Computed values

the gas-phase abstraction Ta(CH3)3Cl2 + H → Ta(CH2)(CH3)2Cl2 + H2 by ωB97M-V//ωB97X-D3(BJ) -> Eckart κ(T) for the highest transition state at T = 100 °C 4.9, Eckart κ(T) for the highest transition state at T = 200 °C 2.6, Eckart κ(T) for the highest transition state at T = 300 °C 1.9, Eckart κ(T) for the highest transition state at T = 400 °C 1.6
gas-phase protolysis Pt(CH2CHCH2)2 + CH3C(O)OH → Pt(CH2CHCH2)(CH3C(O)O) + CH3CHCH2 by ωB97M-V//ωB97X-D3(BJ) -> Eckart κ(T) for the highest transition state at T = 100 °C 3.3, Eckart κ(T) for the highest transition state at T = 200 °C 2, Eckart κ(T) for the highest transition state at T = 300 °C 1.6, Eckart κ(T) for the highest transition state at T = 400 °C 1.4
gas-phase protolysis Ti(CH3)2Cp2 + HI → Ti(CH3)2CpI + CpH by ωB97M-V//ωB97X-D3(BJ) -> Eckart κ(T) for the highest transition state at T = 100 °C 1, Eckart κ(T) for the highest transition state at T = 200 °C 1, Eckart κ(T) for the highest transition state at T = 300 °C 1, Eckart κ(T) for the highest transition state at T = 400 °C 1
the gas-phase abstraction Mo((CH3)3CN)2Cl2 + CH3 → Mo(CH3C(CH2)(CH3)N)((CH3)3CN)Cl2 + CH4 by ωB97M-V//ωB97X-D3(BJ) -> Eckart κ(T) for the highest transition state at T = 100 °C 14, Eckart κ(T) for the highest transition state at T = 200 °C 4.5, Eckart κ(T) for the highest transition state at T = 300 °C 2.7, Eckart κ(T) for the highest transition state at T = 400 °C 2
gas-phase protolysis MgCp2 + CH3OH → Mg(CH3O)Cp + CpH by ωB97M-V//ωB97X-D3(BJ) -> Eckart κ(T) for the highest transition state at T = 100 °C 1, Eckart κ(T) for the highest transition state at T = 200 °C 1, Eckart κ(T) for the highest transition state at T = 300 °C 1, Eckart κ(T) for the highest transition state at T = 400 °C 1
the gas-phase insertion Sn(CH3)4 + SiF2 → Sn(SiF2CH3)(CH3)3 by ωB97M-V//ωB97X-D3(BJ) -> Eckart κ(T) for the highest transition state at T = 100 °C 1.1, Eckart κ(T) for the highest transition state at T = 200 °C 1, Eckart κ(T) for the highest transition state at T = 300 °C 1, Eckart κ(T) for the highest transition state at T = 400 °C 1
gas-phase reaction HfCp2Cl2 + SiH(OSiH3)3 → HfHCpCl2 + Si(OSiH3)3(cyclo[CHCHCHCHCH]), second reactant: a molecular model of a hydride; surface modeled: silica by ωB97M-V//ωB97X-D3(BJ) -> Eckart κ(T) for the highest transition state at T = 100 °C 1, Eckart κ(T) for the highest transition state at T = 200 °C 1, Eckart κ(T) for the highest transition state at T = 300 °C 1, Eckart κ(T) for the highest transition state at T = 400 °C 1
the gas-phase insertion AlF3 + SiHCl → Al(SiHClF)F2 by ωB97M-V//ωB97X-D3(BJ) -> Eckart κ(T) for the highest transition state at T = 100 °C 1, Eckart κ(T) for the highest transition state at T = 200 °C 1, Eckart κ(T) for the highest transition state at T = 300 °C 1, Eckart κ(T) for the highest transition state at T = 400 °C 1
the gas-phase protolysis TaH2(NH2)Cp2 + NH3 → TaH(NH2)2Cp2 + H2 by ωB97M-V//ωB97X-D3(BJ) -> Eckart κ(T) for the highest transition state at T = 100 °C 1.7, Eckart κ(T) for the highest transition state at T = 200 °C 1.4, Eckart κ(T) for the highest transition state at T = 300 °C 1.2, Eckart κ(T) for the highest transition state at T = 400 °C 1.2
GeH4 + CH3SH → GeH3SCH3 + H2 (gas-phase protonolysis) by ωB97M-V//ωB97X-D3(BJ) -> Eckart κ(T) for the highest transition state at T = 100 °C 17, Eckart κ(T) for the highest transition state at T = 200 °C 3.9, Eckart κ(T) for the highest transition state at T = 300 °C 2.3, Eckart κ(T) for the highest transition state at T = 400 °C 1.8
Ta(OH)3I2 + H2O → Ta(OH)4I + HI (gas-phase protonolysis) by ωB97M-V//ωB97X-D3(BJ) -> Eckart κ(T) for the highest transition state at T = 100 °C 1, Eckart κ(T) for the highest transition state at T = 200 °C 1, Eckart κ(T) for the highest transition state at T = 300 °C 1, Eckart κ(T) for the highest transition state at T = 400 °C 1
vapor-phase ligand metathesis of TaH3F2 with SiH4 giving TaH4F and SiH3F by ωB97M-V//ωB97X-D3(BJ) -> Eckart κ(T) for the highest transition state at T = 100 °C 1, Eckart κ(T) for the highest transition state at T = 200 °C 1, Eckart κ(T) for the highest transition state at T = 300 °C 1, Eckart κ(T) for the highest transition state at T = 400 °C 1